HSE06 run on K3H2F (Immm), (100) surface, 3.9 Å film finished: ionization energy = 4.29 eV
PBEsol run on F1 Ga1 Mo1 O4 (1 0 0) (#129), 16.9 Å thin film finished: ionization energy = 8.00 eV
PBEsol+D3(BJ) run on Cl2 Cu1 K1 (11-20) (#166), 9.7 Å thin film finished: ionization energy = 5.31 eV
r2SCAN+D3(BJ)-ATM run on Sr2ZnWO6 (I4/m), (100) surface, 8.3 Å film finished: ionization energy = 5.66 eV
PBEsol run on Br6 Mn1 Rb1 V1 (11-20) (#149), 6.7 Å thin film finished: ionization energy = 5.53 eV
BEEF-vdW run on Ba2 Li3 N4 Ta1 (0 0 1) (#15), 14.4 Å thin film finished: ionization energy = 3.27 eV
optPBE-vdW run on Y2V2O7 (C2/m), (110) surface, 16.0 Å film finished: ionization energy = 3.38 eV
PBEsol run on CsYSnCl6 (P312), (11-20) surface, 10.8 Å film finished: ionization energy = 6.45 eV
HSE06 run on As3 B1 Ga2 (1 0 0) (#119), 7.5 Å thin film finished: ionization energy = 5.01 eV
LDA run on RuAsSe (P21/c), (110) surface, 8.2 Å film finished: ionization energy = 5.18 eV
HSE06 run on At1 Ba1 H1 (1 0 0) (#129), 7.1 Å thin film finished: ionization energy = 5.19 eV
HSE06 run on Ba1 Sb2 Th1 (11-20) (#166), 4.6 Å thin film finished: ionization energy = 4.28 eV
TASK run on marrite (AgPbAsS3), (0 0 1) facet, 3.6 Å thin film finished: ionization energy = 5.11 eV
PBEsol run on Ga2BAs2Sb (Imm2), (100) surface, 7.8 Å film finished: ionization energy = 5.05 eV
MGGAC run on HfZrS3Se (C2/m), sheet, 5 layers (remark: doubtful) finished: ionization energy = 6.82 eV
vdW-DF-cx run on K2TeBr4I2 (C2/m), (001) surface, 19.3 Å film finished: ionization energy = 5.93 eV